Simulation summary

* Hf2VGe2 in P4/mbm: LDA V/N 16.4 A^3/atom
* Sc4Bi3Se in Cmmm, Immm ordered phase, 42% dissimilar pairs: r²SCAN V/N 25.5 A^3/atom
* YMgAl4 in F-43m: MACE-MPA-0 (machine-learned potential) V/N 19.6 A^3/atom
* ordered GaAs0.75Sb0.25 in R3m: r²SCAN V/N 24.3 A^3/atom
* SnBr2 in P-3m1: rev-vdW-DF2 V/N 34.0 A^3/atom
* molybdenum diphosphide in Cmc21, -1.5% uniaxial deformation along [100]: PET-OMAD-S (machine-learned potential) V/N 14.2 A^3/atom
* TaRh in P21/m: PET-OMat-S (machine-learned potential) V/N 16.1 A^3/atom
* SOCl2 in P21/c, at 1 GPa: r²SCAN+D3(BJ) V/N 21.2 A^3/atom